DFT results

delafossite AgInO2 in R-3m, +1.5% biaxial strain in the (0001) plane | CHGNet 0.3.0 (machine-learned potential) | energy relative to the unstrained cell: 3.406 meV/atom | mean in-plane stress, positive in tension: 2.189 GPa
rhombohedral In2Li3 in R-3m, No. 166, [1-100], [0001] shear strain component = +3% | PET-OMAD-S (machine-learned potential) | energy relative to the unstrained cell: 1.019 meV/atom | shear stress: 0.601 GPa
rock-salt CsF in Fm-3m, No. 225, -3% isotropic strain within the (001) plane | r2SCAN meta-GGA (remark: doubtful) | energy relative to the unstrained cell: 11.47 meV/atom
ZB GaAs, +4.5% equibiaxial strain in (001), other strain components zero | Tersoff (force field) | energy relative to the unstrained cell: 43.89 meV/atom | mean in-plane stress, positive in tension: 6.250 GPa
zinc-blende InP, -0.75% isotropic strain within the (111) plane | MACE-MPA-0 (machine-learned potential) | energy relative to the unstrained cell: 1.261 meV/atom | mean in-plane stress, positive in tension: -1.016 GPa
α-GeTe, uniaxial ε_[1-100] = -3%, ε_⊥ = 0 | r2SCAN meta-GGA | energy relative to the unstrained cell: 8.242 meV/atom | uniaxial stress, positive in tension: -3.124 GPa
tetragonal B3N2As in I-4m2, No. 119, +1.6% equibiaxial strain in (001), other strain components zero | DFT (PBEsol) | energy relative to the unstrained cell: 7.776 meV/atom | mean in-plane stress, positive in tension: 9.316 GPa
tetragonal Al3P2Sb in I-4m2, No. 119, +1.6% equibiaxial strain in (001), other strain components zero | PBE+D3 | energy relative to the unstrained cell: 5.810 meV/atom | mean in-plane stress, positive in tension: 2.411 GPa
tetragonal PtS in P42/mmc, No. 131, +0.5% uniaxial deformation along [001] | optB88-vdW | energy relative to the unstrained cell: 0.265 meV/atom | uniaxial stress, positive in tension: 0.889 GPa
rock-salt NaBr in Fm-3m, No. 225, +3% isotropic strain within the (111) plane | DFT (PBEsol) | energy relative to the unstrained cell: 3.948 meV/atom | mean in-plane stress, positive in tension: 0.960 GPa
hexagonal CdS, +1% isotropic strain within the (0001) plane | PBE+D3(BJ) | energy relative to the unstrained cell: 1.339 meV/atom | mean in-plane stress, positive in tension: 0.884 GPa
rock-salt ScN, +1% uniaxial deformation along [001] | r2SCAN meta-GGA | energy relative to the unstrained cell: 1.263 meV/atom | uniaxial stress, positive in tension: 3.487 GPa